Computed values

[r²SCAN+U] NiTi₂O₂(PO₄)₂ [No. 14]: incompressibility = 117 GPa
[r²SCAN+U] NiPt₂O₆ [No. 162]: unscreened intraband plasma energy = 1.32 eV, smallest principal value of unscreened ħω_p = 1.11 eV, lowest bulk plasmon energy = 1.41 eV, transparency bandwidth above the plasmon resonance = 0.00 eV, α_s (opaque sample) = 72 %, daylight transmission at 10 nm thickness = 73 %
[r2SCAN meta-GGA] Ca₂RhIn₃ [No. 194]: ε_1 at 633 nm = -6.0, ε_2 at 633 nm = 21
[r2SCAN meta-GGA] V5Mo4Ni [P4/mmm]: interband contribution to ε_2 at 3 eV = 24, interband contribution to ε_2 at 5 eV = 15
[HSE06 hybrid DFT] aluminum oxyfluoride [No. 62]: computed E_g (direct) = 7.75 eV, computed fundamental gap including spin–orbit effects = 7.46 eV
[r²SCAN shifted to the HSE06 gap] K₃SmEr₂O₆ [No. 12]: n(0) = 1.81, optical dielectric constant = 3.26, optical constant n at 589 nm = 1.83, birefringence in the long-wavelength limit = 0.074, Δn(589 nm) = 0.079, constringence = 42
[r2SCAN meta-GGA] TaAl₁₂ [No. 204]: ε_1 at 633 nm = -20, ε_2 at 633 nm = 42
[r2SCAN meta-GGA] YAgSi [Pnma]: avg. Bader charge (Y) = 1.68 e, avg. Bader charge (Ag) = -0.54 e, avg. Bader charge (Si) = -1.13 e